Zn2GeSiN4 in P21 by r²SCAN → E_f -0.65 eV atom⁻¹
As2Te2S in R-3m, rhombohedral by r2SCAN+rVV10 → E_f -0.04 eV atom⁻¹
SrMg3GeN4 in P42/m by r²SCAN → E_f -0.89 eV atom⁻¹
LaCoGe in P-62m, hexagonal by r²SCAN → E_f -0.41 eV atom⁻¹
Cu3AsO3 in I-43d, cubic by r2SCAN+U → E_f -0.77 eV atom⁻¹
Ag2BeGeO4 in I-4 by r²SCAN → E_f -1.48 eV atom⁻¹
Cs3Ag in P21/m by r²SCAN → E_f 0.03 eV atom⁻¹
AlAsO4 in I4_1md, tetragonal by HSE → E_f -2.02 eV atom⁻¹ [observed: AlAsO4 (P3121): formation enthalpy = -1431.1 kJ/mol (298.15 K)]
NaBa2CaHf3TaO12 in P1 by r²SCAN → E_f -3.43 eV atom⁻¹
HfIr3H in P4/mmm, tetragonal by r²SCAN → E_f -0.59 eV atom⁻¹
NaPb2IO6 in Pa-3, cubic by r²SCAN → E_f -1.07 eV atom⁻¹
CaTa2O4 in Pbcn, orthorhombic by HSE → E_f -2.74 eV atom⁻¹
clinopyroxene-type LiVO3 by r²SCAN → E_f -2.54 eV atom⁻¹
TaPtAl in F-43m, cubic by HSE → E_f -0.83 eV atom⁻¹
Si3H4 in I-4m2, no spin by r²SCAN → E_f 0.10 eV atom⁻¹
Ti4Ag9C3 in R-3m, rhombohedral by r²SCAN → E_f -0.37 eV atom⁻¹
K2B2S5 in Pbcn, orthorhombic by HSE → E_f -0.86 eV atom⁻¹
Sc2SbN in P6_3/mmc, hexagonal by r²SCAN → E_f -1.41 eV atom⁻¹
TiPtSi in F-43m, cubic by r²SCAN → E_f -1.06 eV atom⁻¹
K2GeSe2 in P2_1/m, monoclinic by r2SCAN+rVV10 → E_f -1.02 eV atom⁻¹
LiMoOBr2F3 in P-1, triclinic by rev-vdW-DF2 → E_f -1.99 eV atom⁻¹
Cr2N in P21/c by r²SCAN → E_f -0.43 eV atom⁻¹ [observed: Cr2N (P-31m): formation enthalpy = -25.6 kcal/mol (298 K)]
RuAsTe in P2_1/c, monoclinic by r2SCAN+rVV10 → E_f -0.36 eV atom⁻¹
ilmenite-type MgSiO3 by r²SCAN → E_f -2.96 eV atom⁻¹ [observed: formation enthalpy = -1486.6 kJ/mol (ilmenite, 298.15 K)]